Task: estimate the DFT-HSE06 result for a Zn-on-Ga antisite complexed with a Zn-on-Ga antisite in GaInO4Zn (No. 10) (Ga and Zn ordered in rows, charge 0, spin 1, about C2h symmetry, nucleus: Zn with 4 O at 1.93 to 2.01 Å, part of the defect, 2.01 Å from the atom with the most spin, mean of 2 alike).
Answer: net spin on the atom (in its Voronoi cell) 0.018 electrons, net s spin on the atom (in its PAW sphere) -0.010 electrons, net p spin on the atom (in its PAW sphere) -0.013 electrons and net d spin on the atom (in its PAW sphere) 0.040 electrons

Task: estimate the DFT-HSE06 result for substitutional In on the Hf site complexed with an O vacancy defect in monoclinic HfO2 (charge +2, spin 1/2, on the O site with 3 Hf at a mean 2.08 Å, about C1 symmetry, nucleus: Hf with 7 O at 2.03 to 2.23 Å, 2.19 Å from the atom with the most spin).
Answer: net spin on the atom (in its Voronoi cell) -0.009 electrons, net p spin on the atom (in its PAW sphere) -0.001 electrons and net d spin on the atom (in its PAW sphere) -0.010 electrons

Q: What does DFT-HSE06 give for Au on Si's site next to interstitial F in diamond cubic Si (Fd-3m) (charge +1, spin 1/2, about Cs symmetry, nucleus: Si with 4 Si at 2.35 to 2.36 Å, 3.69 Å from the atom with the most spin, mean of 2 alike)?
A: The net spin on the atom (in its Voronoi cell) is 0.022 electrons, the net s spin on the atom (in its PAW sphere) is 0.002 electrons, the net p spin on the atom (in its PAW sphere) is 0.008 electrons and the net d spin on the atom (in its PAW sphere) is 0.001 electrons.

Q: What does PBEsol on HSE06 geometries give for interstitial O complexed with interstitial O in alpha-quartz O2Si (No. 154) (charge +1, spin 1/2, about C2 symmetry, nucleus: Si with 4 O at 1.59 to 1.64 Å, 2.83 Å from the atom with the most spin, mean of 2 alike)?
A: The net spin on the atom (in its Voronoi cell) is 0.000 electrons.

Task: estimate the r²SCAN on HSE06 geometries result for a C-on-Si antisite complexed with a Si vacancy defect in 4H-CSi (4H polytype, charge -3, spin 1/2, on the hexagonal site of Si and the quasi-cubic site of Si, about Cs symmetry, nucleus: C with 1 C at 1.67 Å and 3 Si at 1.92 to 1.94 Å, 2.6 Å from the atom with the most spin, mean of 2 alike).
Answer: net spin on the atom (in its Voronoi cell) 0.015 electrons

Q: What does DFT-HSE06 give for Fe in an interstitial position in beta-N4Si3 (charge -2, spin 1, about Cs symmetry, nucleus: Si with 4 N at 1.71 to 1.74 Å, 3.69 Å from the atom with the most spin, mean of 2 alike)?
A: The net spin on the atom (in its Voronoi cell) is -0.003 electrons, the net s spin on the atom (in its PAW sphere) is -0.002 electrons and the net p spin on the atom (in its PAW sphere) is -0.002 electrons.

Q: What does DD-PBE0 on HSE06 geometries give for substitutional F on the O site complexed with an O vacancy defect in alpha-Al2O3 (charge 0, spin 1/2, about C1 symmetry, nucleus: Al with 4 O at 1.84 to 1.97 Å and 1 F at 2.07 Å, 2.62 Å from the atom with the most spin)?
A: The net spin on the atom (in its Voronoi cell) is 0.234 electrons.

Q: What does DFT-HSE06 give for interstitial Si in zinc-blende SiGe (F-43m) (an ordered alloy, charge +1, spin 1/2, about C1 symmetry, nucleus: Ge with 5 Si at 2.39 to 2.76 Å and 2 Ge at 2.49 to 2.77 Å, part of the defect, 2.39 Å from the atom with the most spin) (remark: this charge is never the stable one; sensitive to the k-mesh)?
A: The net spin on the atom (in its Voronoi cell) is 0.065 electrons, the net p spin on the atom (in its PAW sphere) is 0.044 electrons and the net d spin on the atom (in its PAW sphere) is 0.005 electrons.